| crystal | case | theory | remark | result |
|---|---|---|---|---|
| isolated system of one neutral chlorine atom and one neutral ruthenium atom | lowest-lying state found, central collision (b = 0), energy in the centre-of-mass frame | scalar-relativistic PBE0 | not checked against measurements | distance of closest approach (at 1000 eV) 0.553 Å; distance of closest approach (at 3000 eV) 0.3789 Å |
| isolated system of one neutral sodium atom and one neutral iron atom | lowest-lying state found, central collision (b = 0), energy in the centre-of-mass frame | scalar-relativistic LDA | not checked against measurements | distance of closest approach (at 1000 eV) 0.4144 Å; distance of closest approach (at 3000 eV) 0.2692 Å |
| an isolated pair of neutral Sc and Ga atoms | lowest electronic state found, head-on collision, by centre-of-mass energy | scalar-relativistic CCSD(T) | not checked against measurements | distance of closest approach (at 1000 eV) 0.523 Å; distance of closest approach (at 3000 eV) 0.3586 Å |
| isolated system of one neutral germanium atom and one neutral rhenium atom | lowest-lying state found, central collision (b = 0), energy in the centre-of-mass frame | scalar-relativistic Hartree-Fock | not checked against measurements | distance of closest approach (at 300 eV) 0.895 Å; distance of closest approach (at 1000 eV) 0.666 Å; distance of closest approach (at 3000 eV) 0.4922 Å |
| isolated system of one neutral copper atom and one neutral silver atom | lowest-lying state found, central collision (b = 0), energy in the centre-of-mass frame | scalar-relativistic ωB97M-V | not checked against measurements | distance of closest approach (at 1000 eV) 0.614 Å; distance of closest approach (at 3000 eV) 0.4436 Å |
| isolated system of one neutral germanium atom and one neutral tungsten atom | lowest-lying state found, central collision (b = 0), energy in the centre-of-mass frame | scalar-relativistic ωB97M-V | not checked against measurements; lacks spin-orbit coupling, which matters here | distance of closest approach (at 1 eV) 1.863 Å; distance of closest approach (at 3 eV) 1.775 Å; distance of closest approach (at 10 eV) 1.605 Å; distance of closest approach (at 30 eV) 1.392 Å; distance of closest approach (at 100 eV) 1.127 Å |
| isolated system of one neutral silicon atom and one neutral silver atom | lowest-lying state found, central collision (b = 0), energy in the centre-of-mass frame | scalar-relativistic Hartree-Fock | not checked against measurements | distance of closest approach (at 1000 eV) 0.536 Å; distance of closest approach (at 3000 eV) 0.3643 Å |
| isolated system of one neutral thallium atom and one neutral lead atom | lowest-lying state found, central collision (b = 0), energy in the centre-of-mass frame | scalar-relativistic CCSD(T) | not checked against measurements | distance of closest approach (at 300 eV) 1.083 Å |
| an isolated pair of neutral Be and Ta atoms | lowest electronic state found, head-on collision, by centre-of-mass energy | scalar-relativistic LDA | not checked against measurements; lacks spin-orbit coupling, which matters here | distance of closest approach (at 1 eV) 1.638 Å; distance of closest approach (at 3 eV) 1.491 Å; distance of closest approach (at 10 eV) 1.258 Å; distance of closest approach (at 30 eV) 1.025 Å; distance of closest approach (at 100 eV) 0.786 Å |
| isolated system of one neutral germanium atom and one neutral bismuth atom | lowest-lying state found, central collision (b = 0), energy in the centre-of-mass frame | scalar-relativistic Hartree-Fock | not checked against measurements | distance of closest approach (at 300 eV) 0.944 Å; distance of closest approach (at 1000 eV) 0.698 Å; distance of closest approach (at 3000 eV) 0.510 Å |
| isolated system of one neutral manganese atom and one neutral indium atom | lowest-lying state found, central collision (b = 0), energy in the centre-of-mass frame | scalar-relativistic LDA | not checked against measurements | distance of closest approach (at 1 eV) 1.948 Å; distance of closest approach (at 3 eV) 1.824 Å; distance of closest approach (at 10 eV) 1.614 Å; distance of closest approach (at 30 eV) 1.377 Å; distance of closest approach (at 100 eV) 1.093 Å; distance of closest approach (at 300 eV) 0.836 Å |
| isolated system of one neutral oxygen atom and one neutral rhodium atom | lowest-lying state found, central collision (b = 0), energy in the centre-of-mass frame | scalar-relativistic Hartree-Fock | not checked against measurements | distance of closest approach (at 3000 eV) 0.291 Å |